{"compound": "monoclinic hafnia", "system": "at 6 GPa", "observed": "HfO2 (monoclinic, P21/c) at ambient pressure: band gap = 5.7 eV", "method": "HSE06", "theoretical energy band gap [eV]": 5.80}
{"compound": "CuCoS2", "space_group": "P21/m", "method": "HSE06", "remark": "doubtful", "theoretical energy band gap [eV]": 1.34}